r2SCAN run on Sr2Bi2O7 (#74) finished: band gap pressure coefficient = 36.9 meV/GPa, calculated band-gap deformation potential dE_g/d ln V = -4.33 eV, calculated slope of the minimum direct gap vs. ln(V/V_0) = -5.06 eV, bulk modulus −V(∂P/∂V) = 117 GPa